Simulation summary

ensemble Monte Carlo (on r2SCAN's valleys corrected by HSE06, with an input set by hand) run on ordered Mg0.5Hg0.5Se in No. 115, bands: hse06, direction: fastest, kelvin: 300, field: 100, length: 50, screening: 0.037 (remark: with an input chosen by hand) finished: mean velocity of electrons over their first 50 nm at 100 kV/cm = 3.85 10⁷ cm/s, electron mobility along the field by Monte Carlo = 1100 cm²/(V s)
r2SCAN+rVV10 run on Sc5GeTe4 in C2/m finished: bulk modulus = 69 GPa
r²SCAN run on Ni2O3 in R-3c finished: density = 6.17 g/cm³, cohesive energy = 4.63 eV/atom, states at Fermi level = 0.32 per eV per atom; vs experimental value: Ni2O3 (phase not stated): density = 4.83 g/cm³
anisotropic Eliashberg theory in r2SCAN run on TiV2Mo3B4 in Amm2 finished: superconducting temperature by anisotropic Eliashberg theory in r2SCAN, with any correction for spin-orbit coupling = 0.0 K
r2SCAN+rVV10 run on Hg8In in No. 12, (111) surface finished: surface energy = 0.50 J/m2
r2SCAN's bands fitted to HSE06's (with spin-orbit coupling) run on AgInMg2Te4 in No. 121 finished: band gap of the bands used, in HSE06 with spin-orbit coupling = 1.81 eV
r2SCAN+rVV10 run on Bi2MgPb2 in No. 36 finished: bulk modulus = 31 GPa
Boltzmann equation in the hybrid HSE06 run on chalcopyrite As2CdSi, temperature: 300 finished: mean lattice thermal conductivity at 300 K by the Boltzmann equation in HSE06 = 8.45 W/(m K), lattice thermal conductivity in its worst direction at 300 K by the Boltzmann equation in HSE06 = 7.93 W/(m K), ratio of the best direction's lattice thermal conductivity to the worst's at 300 K by the Boltzmann equation in HSE06 = 1.10, mean width of the phonons, as a share of their frequency, at 300 K by the Boltzmann equation in HSE06 = 0.90 %, share of the lattice thermal conductivity that is tunnelling between modes at 300 K by the Boltzmann equation in HSE06 = 1.00 %